Relaxed structures from a DFT study of interstitial N at the Si core of the basal 90° Shockley partial in SiC (P63mc)

They can include metastable forms and reference structures, such as a clean host or a free molecule. Learned potentials proposed many of the starting structures, and made any amorphous part.

The defect in the dipole's cell (C448NSi448, charge +2, net moment 1 μB), relaxed in r2SCAN:
897
Lattice="19.5527 -20.1928 -1.5565 17.7566 20.1928 1.5522 0 0 12.3107" pbc="T T T"
Si 8.972 -2.385 -0.185
C 8.888 -5.503 -0.064
C 17.576 -17.963 -0.021
Si 19.373 -17.34 -0.014
C 19.455 -15.448 -0.014
Si 15.95 -14.783 -0.017
Si 21.246 -14.824 -0.013
C 15.974 -12.898 -0.015
C 21.284 -12.922 -0.014
Si 14.213 -12.261 -0.015
Si 19.515 -12.286 -0.013
Si 24.854 -12.316 -0.019
C 14.207 -10.394 -0.014
C 19.521 -10.395 -0.011
C 24.865 -10.402 -0.012
Si 12.431 -9.782 -0.017
Si 17.744 -9.762 -0.011
Si 23.084 -9.761 -0.01
Si 28.433 -9.77 -0.015
C 12.412 -7.912 -0.02
C 17.721 -7.87 -0.009
C 23.075 -7.848 -0.005
C 28.441 -7.838 -0.007
Si 8.882 -7.35 -0.037
Si 14.171 -7.277 -0.012
Si 19.489 -7.242 -0.006
Si 24.856 -7.21 -0.004
Si 30.233 -7.217 -0.017
C 14.129 -5.402 -0.007
C 19.436 -5.351 -0.001
C 24.829 -5.293 0.004
C 30.256 -5.294 -0.022
Si 10.643 -4.884 -0.019
Si 5.407 -4.812 -0.022
Si 15.873 -4.746 -0.002
Si 21.199 -4.711 0
Si 32.076 -4.692 -0.014
Si 26.618 -4.642 0.024
C 10.651 -3.055 -0.007
C 5.487 -2.926 -0.02
C 15.774 -2.855 0.008
C 21.087 -2.813 0.002
C 32.147 -2.776 -0.022
Si 13.987 -2.252 0.008
Si 3.787 -2.239 0.009
Si 19.263 -2.2 0.005
Si 24.664 -2.123 0.036
Si 30.359 -2.119 -0.03
C 13.786 -0.365 0.032
C 19.058 -0.314 0.009
C 35.997 -0.302 -0.012
C 24.298 -0.24 0.011
C 26.577 -2.702 0.077
C 4.051 -0.347 0.069
Si 5.931 0.242 0.122
Si 11.99 0.229 0.074
Si 9.405 0.204 1.202
N 26.633 0.101 1.35
C 8.07 -3.027 1.362
C 8.969 2.095 1.413
C 20.229 -17.98 1.528
C 22.12 -15.467 1.527
C 16.808 -15.429 1.521
Si 23.921 -14.854 1.521
Si 18.59 -14.805 1.523
C 13.329 -12.874 1.522
C 18.625 -12.911 1.525
C 23.954 -12.942 1.522
Si 16.862 -12.274 1.524
Si 22.18 -12.298 1.525
C 11.55 -10.406 1.522
C 16.861 -10.394 1.526
C 22.191 -10.397 1.528
C 27.539 -10.413 1.524
Si 9.773 -9.802 1.519
Si 15.087 -9.769 1.525
Si 20.409 -9.763 1.529
Si 25.76 -9.764 1.527
C 9.764 -7.941 1.509
C 15.063 -7.888 1.526
C 20.391 -7.862 1.532
C 25.76 -7.838 1.534
Si 11.529 -7.32 1.524
Si 16.824 -7.253 1.53
Si 22.165 -7.232 1.534
Si 27.547 -7.202 1.536
C 6.255 -5.456 1.514
C 11.508 -5.461 1.53
C 16.773 -5.369 1.536
C 22.118 -5.333 1.539
C 27.552 -5.275 1.549
Si 8.028 -4.875 1.456
Si 13.24 -4.784 1.531
Si 18.525 -4.726 1.538
Si 23.889 -4.687 1.541
Si 29.382 -4.674 1.533
C 2.884 -2.871 1.539
C 13.167 -2.894 1.545
C 18.414 -2.832 1.545
C 23.778 -2.785 1.548
C 29.445 -2.77 1.532
Si 6.37 -2.358 1.525
Si 11.394 -2.309 1.528
Si 16.609 -2.216 1.549
Si 21.935 -2.18 1.546
Si 33.107 -2.174 1.521
C 1.338 -0.317 1.546
C 21.694 -0.294 1.546
C 33.338 -0.277 1.492
Si 19.89 0.329 1.549
Si 35.156 0.341 1.518
Si 29.896 0.478 1.489
C 3.351 2.193 1.548
C 19.729 2.22 1.549
C 30.084 2.335 1.534
Si 5.183 2.795 1.543
Si 10.753 2.756 1.517
Si 21.467 2.868 1.548
Si 31.876 2.919 1.531
C 5.249 4.695 1.535
C 10.689 4.659 1.532
C 16.071 4.712 1.546
C 21.4 4.748 1.548
C 31.927 4.794 1.534
Si 7.057 5.304 1.509
Si 12.47 5.314 1.542
Si 17.838 5.356 1.546
Si 23.147 5.405 1.549
Si 28.431 5.465 1.539
C 7.078 7.226 1.527
C 12.445 7.225 1.542
C 17.8 7.25 1.545
C 23.122 7.279 1.544
C 28.427 7.323 1.536
Si 10.655 7.849 1.539
Si 16.013 7.87 1.544
Si 21.342 7.889 1.544
Si 26.654 7.921 1.541
C 10.658 9.77 1.542
C 16.007 9.765 1.544
C 21.33 9.764 1.542
C 26.645 9.777 1.534
Si 14.229 10.401 1.544
Si 19.558 10.397 1.543
Si 24.868 10.385 1.537
C 14.249 12.31 1.546
C 19.571 12.287 1.543
C 24.866 12.25 1.533
Si 16.04 12.929 1.546
Si 21.347 12.899 1.541
C 16.091 14.826 1.547
C 21.387 14.78 1.541
Si 17.889 15.45 1.547
Si 16.25 17.994 1.548
Si 27.636 -2.185 1.617
C 11.155 -0.42 1.595
C 16.396 -0.33 1.567
Si 3.15 0.302 1.565
Si 14.57 0.286 1.589
Si 25.004 0.492 1.564
C 14.385 2.178 1.554
C 24.929 2.342 1.559
Si 16.154 2.822 1.551
Si 26.683 2.938 1.594
C 26.679 4.806 1.556
C 17.997 17.347 1.553
C 6.743 -0.523 1.757
C 27.959 -0.315 1.86
C 8.275 -0.527 2.471
Si 8.806 -2.357 2.906
Si 8.882 -7.337 3.043
C 8.877 -5.478 3.019
Si 10.616 -4.828 3.05
C 30.741 -0.233 2.98
Si 32.536 0.373 3.03
Si 7.942 2.717 2.972
C 7.955 4.64 3.026
C 17.571 -17.963 3.057
Si 19.369 -17.339 3.063
C 19.453 -15.448 3.063
Si 15.958 -14.773 3.061
Si 21.244 -14.823 3.064
C 15.98 -12.892 3.063
C 21.283 -12.922 3.064
Si 14.214 -12.267 3.063
Si 19.514 -12.287 3.065
Si 24.856 -12.318 3.059
C 14.208 -10.398 3.064
C 19.52 -10.395 3.067
C 24.866 -10.404 3.065
Si 12.434 -9.788 3.06
Si 17.743 -9.763 3.066
Si 23.083 -9.763 3.068
Si 28.433 -9.77 3.065
C 12.418 -7.923 3.058
C 17.72 -7.872 3.069
C 23.073 -7.851 3.072
C 28.441 -7.837 3.075
Si 14.173 -7.279 3.063
Si 19.488 -7.243 3.072
Si 24.853 -7.214 3.073
Si 30.233 -7.216 3.076
C 14.133 -5.403 3.066
C 19.435 -5.352 3.077
C 24.823 -5.301 3.078
C 30.258 -5.293 3.084
Si 5.408 -4.818 3.063
Si 15.873 -4.744 3.075
Si 21.197 -4.713 3.079
Si 26.608 -4.65 3.084
Si 32.082 -4.698 3.073
C 5.493 -2.941 3.072
C 10.573 -2.935 3.058
C 15.771 -2.851 3.084
C 21.083 -2.816 3.086
C 32.164 -2.792 3.074
C 26.546 -2.716 3.09
Si 3.782 -2.248 3.078
Si 13.978 -2.246 3.089
Si 19.261 -2.201 3.086
Si 24.655 -2.143 3.071
Si 30.391 -2.122 3.062
C 3.969 -0.351 3.107
C 13.701 -0.365 3.144
C 19.055 -0.315 3.088
C 24.316 -0.262 3.081
C 35.99 -0.301 3.067
Si 5.764 0.239 3.145
Si 0.501 0.322 3.088
Si 17.247 0.313 3.095
Si 22.505 0.355 3.088
C 6.068 2.13 3.066
C 11.664 2.12 3.088
C 17.074 2.205 3.089
C 22.355 2.244 3.091
C 32.705 2.262 3.063
C 27.558 2.353 3.144
Si 2.489 2.83 3.09
Si 13.454 2.782 3.093
Si 18.825 2.845 3.086
Si 24.071 2.93 3.099
Si 34.49 2.876 3.068
Si 29.293 3.023 3.087
C 13.379 4.681 3.083
C 18.745 4.73 3.085
C 24.037 4.794 3.095
C 29.307 4.861 3.075
Si 9.76 5.276 3.066
Si 15.158 5.335 3.085
Si 20.5 5.376 3.085
Si 25.788 5.438 3.088
Si 31.08 5.452 3.074
C 9.759 7.206 3.076
C 15.124 7.239 3.084
C 20.466 7.261 3.083
C 25.775 7.302 3.079
Si 7.979 7.857 3.07
Si 13.334 7.858 3.083
Si 18.683 7.879 3.083
Si 23.997 7.903 3.081
Si 29.314 7.928 3.076
C 13.333 9.766 3.083
C 18.673 9.765 3.082
C 23.985 9.767 3.077
Si 11.554 10.413 3.082
Si 16.899 10.399 3.083
Si 22.212 10.391 3.08
C 11.567 12.341 3.085
C 16.917 12.298 3.083
C 22.217 12.269 3.079
Si 13.365 12.949 3.083
Si 18.699 12.918 3.083
Si 23.99 12.87 3.072
C 18.75 14.808 3.085
C 13.405 14.856 3.084
Si 20.537 15.427 3.083
Si 15.218 15.467 3.085
C 15.316 17.369 3.085
Si 18.907 17.979 3.092
Si 11.82 0.22 3.19
Si 27.92 0.576 3.57
Si 8.338 0.213 4.293
C 8.055 -3.006 4.496
Si 30.002 0.552 4.51
C 8.796 2.08 4.503
C 20.228 -17.979 4.601
Si 22.039 -17.36 4.607
C 22.119 -15.465 4.601
C 16.807 -15.431 4.6
Si 23.921 -14.852 4.596
Si 18.59 -14.806 4.603
C 13.325 -12.882 4.601
C 18.624 -12.911 4.604
C 23.953 -12.941 4.597
Si 16.861 -12.275 4.603
Si 22.18 -12.298 4.602
C 11.551 -10.405 4.599
C 16.861 -10.394 4.605
C 22.19 -10.397 4.606
C 27.539 -10.415 4.601
Si 9.774 -9.803 4.594
Si 15.087 -9.768 4.603
Si 20.409 -9.763 4.606
Si 25.76 -9.764 4.605
C 9.765 -7.943 4.581
C 15.062 -7.887 4.604
C 20.391 -7.862 4.61
C 25.759 -7.838 4.612
Si 11.528 -7.318 4.588
Si 16.823 -7.253 4.608
Si 22.166 -7.231 4.612
Si 27.543 -7.196 4.615
C 6.256 -5.462 4.596
C 11.506 -5.455 4.582
C 16.771 -5.369 4.613
C 22.121 -5.331 4.618
C 27.531 -5.257 4.627
Si 8.019 -4.866 4.555
Si 13.247 -4.795 4.605
Si 18.524 -4.727 4.617
Si 23.896 -4.687 4.621
Si 29.334 -4.621 4.609
C 2.886 -2.865 4.619
C 13.181 -2.916 4.617
C 18.412 -2.833 4.623
C 23.802 -2.779 4.627
C 29.325 -2.631 4.603
Si 11.413 -2.362 4.628
Si 6.374 -2.299 4.608
Si 16.609 -2.216 4.624
Si 21.941 -2.184 4.625
Si 33.12 -2.176 4.602
C 1.353 -0.318 4.636
C 16.408 -0.33 4.632
C 21.688 -0.299 4.623
C 33.333 -0.279 4.585
Si 14.594 0.288 4.646
Si 19.88 0.329 4.628
Si 35.151 0.341 4.604
Si 25.087 0.391 4.615
C 3.366 2.187 4.632
C 14.4 2.181 4.627
C 19.724 2.22 4.628
C 24.964 2.283 4.631
C 30.156 2.4 4.612
Si 10.684 2.683 4.601
Si 5.203 2.78 4.626
Si 16.162 2.826 4.627
Si 21.46 2.87 4.625
Si 31.909 2.952 4.609
C 10.656 4.618 4.612
C 5.256 4.685 4.615
C 16.075 4.714 4.624
C 21.398 4.75 4.625
C 26.669 4.833 4.634
C 31.946 4.817 4.611
Si 7.065 5.29 4.588
Si 12.453 5.294 4.619
Si 17.841 5.358 4.624
Si 23.142 5.416 4.624
Si 28.431 5.462 4.621
C 7.08 7.218 4.605
C 12.437 7.214 4.619
C 17.802 7.251 4.622
C 23.119 7.286 4.621
C 28.429 7.321 4.617
Si 10.653 7.85 4.616
Si 16.014 7.87 4.622
Si 21.34 7.891 4.621
Si 26.653 7.919 4.617
C 10.658 9.77 4.619
C 16.008 9.766 4.621
C 21.329 9.766 4.619
C 26.644 9.775 4.611
Si 14.23 10.403 4.621
Si 19.557 10.397 4.621
Si 24.868 10.387 4.614
C 14.249 12.313 4.622
C 19.57 12.286 4.621
C 24.867 12.255 4.61
Si 16.04 12.93 4.622
Si 21.346 12.898 4.619
C 16.091 14.827 4.623
C 21.386 14.778 4.62
Si 17.89 15.451 4.624
C 17.996 17.35 4.629
Si 16.247 17.995 4.625
Si 27.373 -2.098 4.668
C 6.591 -0.403 4.687
Si 3.178 0.297 4.664
Si 26.67 2.985 4.65
C 11.025 -0.533 4.838
C 26.85 -0.255 4.789
C 9.482 -0.554 5.514
Si 8.972 -2.385 5.971
C 17.581 -17.963 6.134
Si 19.376 -17.34 6.141
C 19.457 -15.448 6.141
Si 15.948 -14.787 6.138
Si 21.247 -14.824 6.142
C 15.973 -12.9 6.14
C 21.284 -12.922 6.142
Si 14.211 -12.264 6.138
Si 19.515 -12.287 6.142
Si 24.854 -12.316 6.136
C 14.206 -10.395 6.14
C 19.521 -10.395 6.144
C 24.865 -10.403 6.143
Si 12.431 -9.782 6.137
Si 17.744 -9.762 6.144
Si 23.083 -9.762 6.145
Si 28.433 -9.771 6.141
C 12.412 -7.912 6.135
C 17.72 -7.871 6.146
C 28.442 -7.839 6.148
Si 8.882 -7.35 6.118
Si 14.171 -7.277 6.143
Si 19.488 -7.243 6.149
Si 30.233 -7.215 6.139
C 8.888 -5.503 6.091
C 14.129 -5.402 6.148
C 30.257 -5.29 6.134
Si 10.643 -4.884 6.136
Si 5.407 -4.812 6.133
Si 32.08 -4.696 6.141
C 10.652 -3.055 6.148
C 5.487 -2.926 6.136
C 32.157 -2.786 6.134
Si 30.375 -2.12 6.123
C 35.997 -0.302 6.139
C 30.661 -0.223 6.08
Si 32.515 0.377 6.12
C 11.691 2.121 6.144
C 32.704 2.26 6.145
Si 7.953 2.721 6.091
Si 24.069 2.938 6.149
C 7.958 4.643 6.126
Si 9.76 5.279 6.146
Si 7.978 7.856 6.147
C 23.074 -7.85 6.15
Si 24.855 -7.213 6.152
C 19.434 -5.352 6.155
C 24.826 -5.297 6.161
Si 15.873 -4.746 6.153
Si 21.196 -4.714 6.157
Si 26.614 -4.645 6.187
C 15.774 -2.855 6.163
C 21.083 -2.816 6.163
C 26.559 -2.705 6.243
Si 13.987 -2.252 6.163
Si 3.787 -2.239 6.164
Si 19.26 -2.201 6.163
Si 24.649 -2.147 6.187
C 13.786 -0.365 6.188
C 4.05 -0.347 6.224
C 19.052 -0.314 6.172
C 24.278 -0.266 6.151
Si 11.99 0.229 6.229
Si 0.495 0.323 6.161
Si 17.235 0.312 6.177
Si 22.486 0.361 6.163
C 6.098 2.139 6.183
C 17.071 2.204 6.17
C 22.355 2.247 6.164
C 27.521 2.358 6.199
Si 13.466 2.794 6.157
Si 18.824 2.844 6.168
Si 34.492 2.874 6.151
Si 29.285 2.97 6.159
C 13.384 4.688 6.159
C 18.744 4.729 6.164
C 24.036 4.798 6.159
C 29.297 4.829 6.157
Si 15.161 5.338 6.16
Si 20.5 5.376 6.164
Si 31.073 5.438 6.151
Si 25.785 5.451 6.166
C 9.76 7.208 6.153
C 15.126 7.24 6.16
C 20.466 7.261 6.161
C 25.773 7.311 6.158
Si 13.335 7.857 6.157
Si 18.683 7.879 6.161
Si 23.995 7.907 6.159
Si 29.314 7.931 6.153
C 13.334 9.764 6.158
C 18.673 9.765 6.16
C 23.984 9.77 6.155
Si 11.556 10.409 6.159
Si 16.898 10.399 6.16
Si 22.211 10.392 6.157
C 11.573 12.33 6.163
C 16.917 12.299 6.161
C 22.216 12.269 6.157
Si 13.368 12.945 6.162
Si 18.699 12.919 6.16
Si 23.99 12.867 6.151
C 13.412 14.85 6.164
C 18.75 14.809 6.162
Si 20.537 15.43 6.161
Si 15.222 15.465 6.163
C 15.324 17.367 6.164
Si 18.909 17.979 6.171
Si 5.931 0.242 6.277
Si 27.22 0.557 6.44
Si 9.405 0.204 7.358
C 8.07 -3.027 7.518
Si 8.028 -4.875 7.612
Si 29.942 0.416 7.648
Si 25.022 0.539 7.631
C 8.968 2.095 7.569
C 20.23 -17.98 7.684
C 22.12 -15.467 7.683
C 16.809 -15.429 7.675
Si 23.922 -14.854 7.676
Si 18.591 -14.805 7.678
C 13.329 -12.873 7.677
C 18.625 -12.91 7.68
C 23.954 -12.942 7.677
Si 16.862 -12.275 7.678
Si 22.18 -12.298 7.681
C 11.551 -10.403 7.677
C 16.861 -10.394 7.68
C 22.191 -10.397 7.684
C 27.54 -10.414 7.679
Si 9.773 -9.801 7.675
Si 15.087 -9.769 7.679
Si 20.409 -9.764 7.684
Si 25.76 -9.764 7.683
C 9.764 -7.94 7.665
C 15.063 -7.888 7.68
C 20.39 -7.863 7.688
C 25.761 -7.839 7.689
Si 11.529 -7.32 7.68
Si 16.824 -7.254 7.686
Si 22.165 -7.233 7.69
Si 27.548 -7.204 7.691
C 6.255 -5.456 7.67
C 11.508 -5.461 7.685
C 16.772 -5.369 7.691
C 22.117 -5.335 7.696
C 27.555 -5.279 7.702
Si 13.24 -4.784 7.687
Si 18.524 -4.727 7.695
Si 23.888 -4.691 7.699
Si 29.38 -4.668 7.687
C 2.884 -2.871 7.695
C 13.167 -2.894 7.701
C 18.413 -2.833 7.702
C 23.777 -2.789 7.708
C 29.444 -2.758 7.684
Si 6.37 -2.358 7.681
Si 11.394 -2.309 7.683
Si 16.607 -2.216 7.705
Si 21.935 -2.185 7.704
Si 33.116 -2.177 7.677
Si 27.644 -2.128 7.743
C 1.336 -0.317 7.701
C 16.393 -0.33 7.724
C 21.701 -0.296 7.708
C 33.356 -0.281 7.651
Si 3.149 0.302 7.72
Si 14.569 0.286 7.745
Si 19.888 0.329 7.71
Si 35.165 0.339 7.675
C 3.351 2.193 7.703
C 14.385 2.178 7.71
C 19.732 2.22 7.706
C 30.089 2.297 7.694
C 24.931 2.373 7.71
Si 5.183 2.794 7.698
Si 10.753 2.756 7.672
Si 16.154 2.823 7.707
Si 21.468 2.872 7.705
Si 31.874 2.907 7.685
Si 26.675 3.008 7.735
C 5.249 4.695 7.69
C 10.689 4.659 7.688
C 16.071 4.713 7.702
C 21.401 4.75 7.704
C 31.925 4.787 7.689
C 26.67 4.85 7.712
Si 7.057 5.304 7.664
Si 12.47 5.314 7.697
Si 17.838 5.357 7.702
Si 23.147 5.408 7.704
Si 28.432 5.474 7.691
C 7.078 7.226 7.683
C 12.445 7.225 7.697
C 17.8 7.251 7.7
C 23.122 7.282 7.699
C 28.428 7.33 7.69
Si 10.655 7.849 7.694
Si 16.013 7.87 7.7
Si 21.342 7.89 7.699
Si 26.653 7.925 7.695
C 10.659 9.769 7.698
C 16.008 9.765 7.699
C 21.33 9.765 7.697
C 26.644 9.78 7.689
Si 14.23 10.4 7.699
Si 19.558 10.397 7.698
Si 24.867 10.387 7.693
C 14.25 12.309 7.701
C 19.571 12.287 7.699
C 24.865 12.251 7.689
Si 16.04 12.929 7.7
Si 21.346 12.9 7.696
C 16.092 14.825 7.701
C 21.387 14.781 7.697
Si 17.89 15.449 7.702
C 17.998 17.347 7.707
Si 16.251 17.994 7.702
C 11.155 -0.42 7.75
C 28.117 -0.247 7.819
C 6.743 -0.523 7.913
C 8.275 -0.527 8.626
Si 8.806 -2.357 9.061
Si 7.942 2.717 9.127
C 17.572 -17.962 9.214
Si 19.37 -17.339 9.22
C 19.453 -15.447 9.218
Si 15.96 -14.771 9.215
Si 21.244 -14.823 9.219
C 15.981 -12.891 9.218
C 21.283 -12.921 9.219
Si 14.216 -12.263 9.217
Si 19.514 -12.286 9.22
Si 24.856 -12.318 9.214
C 14.209 -10.396 9.218
C 19.521 -10.395 9.223
C 24.866 -10.404 9.221
Si 12.434 -9.787 9.216
Si 17.743 -9.763 9.221
Si 23.084 -9.762 9.223
Si 28.434 -9.77 9.22
C 12.418 -7.922 9.213
C 17.72 -7.872 9.224
C 23.075 -7.849 9.228
C 28.442 -7.839 9.23
Si 8.882 -7.336 9.199
Si 14.173 -7.279 9.218
Si 19.488 -7.243 9.227
Si 24.856 -7.212 9.229
Si 30.234 -7.216 9.23
C 8.877 -5.478 9.174
C 14.132 -5.403 9.222
C 19.435 -5.352 9.233
C 24.829 -5.296 9.233
C 30.26 -5.292 9.236
Si 5.407 -4.817 9.219
Si 10.616 -4.828 9.205
Si 15.872 -4.744 9.23
Si 21.197 -4.713 9.236
Si 32.086 -4.702 9.227
Si 26.618 -4.646 9.228
C 5.493 -2.94 9.227
C 10.573 -2.935 9.213
C 15.77 -2.852 9.24
C 21.084 -2.817 9.243
C 32.173 -2.8 9.228
C 26.57 -2.707 9.225
Si 3.782 -2.248 9.234
Si 13.977 -2.246 9.245
Si 19.262 -2.202 9.242
Si 24.68 -2.144 9.218
Si 30.406 -2.125 9.217
C 19.056 -0.316 9.245
C 35.993 -0.301 9.227
C 24.41 -0.249 9.197
C 30.792 -0.249 9.15
Si 0.503 0.322 9.245
Si 22.535 0.364 9.231
Si 32.561 0.37 9.193
C 6.067 2.13 9.222
C 11.664 2.12 9.244
C 17.075 2.205 9.244
C 22.365 2.247 9.246
C 32.714 2.26 9.217
Si 2.489 2.83 9.245
Si 13.453 2.782 9.249
Si 18.826 2.845 9.243
Si 34.495 2.877 9.222
Si 29.294 3.022 9.225
C 7.955 4.64 9.182
C 13.379 4.681 9.239
C 18.746 4.73 9.241
C 29.307 4.863 9.224
Si 9.76 5.276 9.222
Si 15.157 5.335 9.241
Si 20.501 5.376 9.242
Si 25.785 5.458 9.248
Si 31.081 5.452 9.227
C 9.759 7.205 9.231
C 15.124 7.239 9.239
C 20.466 7.262 9.239
C 25.773 7.315 9.237
Si 7.979 7.856 9.225
Si 13.334 7.858 9.238
Si 18.683 7.88 9.238
Si 23.994 7.908 9.238
Si 29.315 7.933 9.229
C 13.333 9.767 9.239
C 18.673 9.765 9.237
C 23.984 9.77 9.233
Si 11.554 10.413 9.237
Si 16.898 10.399 9.238
Si 22.211 10.392 9.235
C 11.568 12.341 9.24
C 16.917 12.298 9.239
C 22.216 12.27 9.234
Si 13.366 12.947 9.239
Si 18.699 12.918 9.238
Si 23.989 12.87 9.227
C 18.75 14.808 9.24
C 13.408 14.851 9.239
Si 20.537 15.427 9.238
Si 15.221 15.465 9.24
C 15.322 17.366 9.24
Si 18.907 17.979 9.247
C 3.968 -0.351 9.263
C 13.699 -0.365 9.3
Si 5.764 0.239 9.3
Si 11.819 0.22 9.346
Si 17.247 0.312 9.252
C 27.541 2.386 9.266
Si 24.075 2.937 9.267
C 24.039 4.799 9.252
Si 27.883 0.581 9.501
Si 8.338 0.213 10.449
Si 29.978 0.564 10.606
C 9.765 -7.943 10.737
Si 11.528 -7.318 10.743
C 11.506 -5.455 10.738
Si 8.019 -4.866 10.711
C 8.055 -3.006 10.651
C 8.796 2.08 10.658
Si 7.065 5.29 10.743
C 20.228 -17.978 10.758
Si 22.039 -17.36 10.763
C 22.119 -15.465 10.757
C 16.807 -15.43 10.755
Si 23.921 -14.852 10.751
Si 18.59 -14.806 10.758
C 13.33 -12.873 10.756
C 18.625 -12.911 10.759
C 23.953 -12.941 10.753
Si 16.862 -12.274 10.759
Si 22.18 -12.298 10.758
C 11.551 -10.405 10.755
C 16.861 -10.393 10.761
C 22.191 -10.396 10.761
C 27.539 -10.414 10.756
Si 9.774 -9.803 10.75
Si 15.087 -9.767 10.758
Si 20.41 -9.762 10.762
Si 25.76 -9.763 10.76
C 15.062 -7.886 10.759
C 20.393 -7.86 10.765
C 25.76 -7.837 10.767
Si 16.824 -7.253 10.763
Si 22.169 -7.228 10.767
Si 27.544 -7.196 10.768
C 6.256 -5.462 10.751
C 16.771 -5.369 10.768
C 22.126 -5.326 10.772
C 27.534 -5.257 10.777
Si 13.246 -4.795 10.761
Si 18.524 -4.727 10.772
Si 23.903 -4.678 10.774
Si 29.338 -4.626 10.762
C 2.886 -2.866 10.775
C 13.181 -2.916 10.772
C 18.412 -2.834 10.778
C 23.818 -2.766 10.778
C 29.333 -2.638 10.753
Si 11.413 -2.363 10.784
Si 6.374 -2.299 10.763
Si 16.609 -2.217 10.78
Si 21.952 -2.182 10.776
Si 33.12 -2.176 10.759
Si 27.4 -2.114 10.806
C 6.591 -0.403 10.842
C 1.353 -0.318 10.793
C 16.408 -0.331 10.787
C 21.714 -0.296 10.766
C 26.909 -0.257 10.814
C 33.337 -0.278 10.753
Si 3.178 0.297 10.82
Si 14.594 0.288 10.801
Si 19.894 0.329 10.776
Si 35.155 0.342 10.765
Si 25.111 0.402 10.786
C 3.366 2.187 10.788
C 14.401 2.181 10.782
C 19.729 2.219 10.781
C 24.979 2.291 10.792
C 30.158 2.407 10.75
Si 10.684 2.683 10.756
Si 5.203 2.78 10.782
Si 16.162 2.826 10.782
Si 21.465 2.869 10.785
Si 26.679 3.006 10.779
Si 31.912 2.953 10.755
C 10.656 4.618 10.767
C 5.256 4.685 10.77
C 16.075 4.714 10.779
C 21.4 4.75 10.78
C 26.674 4.846 10.787
C 31.948 4.819 10.764
Si 12.453 5.294 10.774
Si 17.841 5.358 10.779
Si 23.144 5.416 10.784
Si 28.436 5.473 10.77
C 7.08 7.218 10.76
C 12.437 7.214 10.775
C 17.802 7.251 10.777
C 23.12 7.286 10.777
C 28.43 7.329 10.769
Si 10.653 7.849 10.771
Si 16.014 7.87 10.777
Si 21.341 7.891 10.777
Si 26.653 7.922 10.776
C 10.659 9.769 10.774
C 16.008 9.766 10.777
C 21.329 9.766 10.775
C 26.644 9.777 10.768
Si 14.23 10.403 10.777
Si 19.557 10.397 10.776
Si 24.868 10.388 10.77
C 14.25 12.312 10.778
C 19.57 12.286 10.777
C 24.866 12.256 10.766
Si 16.04 12.93 10.778
Si 21.346 12.898 10.774
C 16.091 14.826 10.779
C 21.386 14.779 10.775
Si 17.89 15.451 10.78
C 17.997 17.35 10.785
Si 16.249 17.994 10.781
C 11.024 -0.533 10.994
C 9.482 -0.554 11.669
C 30.598 -0.207 12.23
Si 7.953 2.721 12.246
Si 0.496 0.323 12.318
Si 17.239 0.312 12.329
Si 22.508 0.357 12.313
Si 32.495 0.385 12.273
Si 27.467 0.605 12.304
C 6.098 2.139 12.338
C 11.691 2.121 12.299
C 17.072 2.204 12.324
C 22.358 2.247 12.319
C 32.698 2.266 12.299
C 27.576 2.399 12.319
Si 13.466 2.794 12.312
Si 18.825 2.843 12.322
Si 24.076 2.929 12.322
Si 34.489 2.876 12.305
Si 29.32 3.018 12.293
C 7.958 4.643 12.281
C 13.384 4.688 12.314
C 18.745 4.729 12.319
C 24.039 4.793 12.316
C 29.311 4.858 12.307
Si 9.76 5.279 12.301
Si 15.161 5.338 12.315
Si 20.501 5.375 12.319
Si 25.789 5.439 12.33
Si 31.083 5.453 12.305
C 9.76 7.208 12.308
C 15.126 7.24 12.315
C 20.466 7.261 12.316
C 25.776 7.303 12.318
Si 7.979 7.856 12.303
Si 13.335 7.857 12.313
Si 18.683 7.879 12.317
Si 23.997 7.904 12.316
Si 29.315 7.931 12.309
C 13.334 9.764 12.314
C 18.673 9.765 12.315
C 23.986 9.767 12.31
Si 11.556 10.408 12.314
Si 16.898 10.399 12.316
Si 22.212 10.391 12.313
C 11.573 12.33 12.318
C 16.917 12.298 12.317
C 22.217 12.269 12.312
Si 13.368 12.945 12.319
Si 18.699 12.918 12.316
Si 23.99 12.867 12.307
C 18.75 14.809 12.318
C 13.412 14.85 12.321
Si 20.538 15.43 12.317
Si 15.222 15.465 12.319
C 15.324 17.367 12.321
Si 18.91 17.979 12.327
